Simulation summary

r2SCAN+SOC predicts that a (100)-oriented surface of Ge₂Pd₂Y (I4/mmm, tetragonal) (slab thickness = 4.2 Å) has a surface energy γ of 1.3 J m⁻².
HSE06 predicts that BaO₆RhSb (P312, trigonal) has a calculated max. energy gap near EF of 1.562 eV, a calculated HOMO-LUMO energy gap ΔEHL of 1.562 eV and a largest local magnetic moment (spin contribution) of 1.054 μB.
HSE06 predicts that a free-standing 2D crystal of Br₆SrTh has a VBM depth below vacuum of 7.4 eV.
MS-B86bl predicts that W substituting for Cu in Cu3Sn (P63/mmc) (1 in 18) has a N(E) within ~0.4 eV of EF of 0.354 states/eV per atom.